{"compound": "Ba2NbSnO6", "space_group": "P4/mmm", "method": "MACE-MPA-0 (machine-learned potential)", "shear modulus (Hill average) [GPa]": 69.27, "Young's modulus (Hill average) [GPa]": 151.8, "elastic constant C11 [GPa]": 144.8, "elastic constant C12 [GPa]": 2.73, "elastic constant C13 [GPa]": 21.52, "elastic constant C33 [GPa]": 190.9}
{"compound": "Bi2Sb2Te3Se3", "system": "2D sheet, both in-plane lattice constants changed by -0.8%", "method": "DFT (PBE)", "ionization energy [eV]": 5.25}
{"compound": "tetragonal GeSi9", "space_group": "I-4m2, tetragonal", "method": "MACE-MPA-0 (machine-learned potential)", "remark": "without LO-TO splitting", "highest zone-center phonon [cm⁻¹]": 417}
{"compound": "tetragonal Cu-Al compound Cu3Al", "space_group": "P4/mmm, tetragonal", "system": "uniaxial [001] strain of -4.5%, laterally clamped", "method": "PET-OMat-S (machine-learned potential)", "remark": "without LO-TO splitting", "highest zone-center phonon [cm⁻¹]": 319}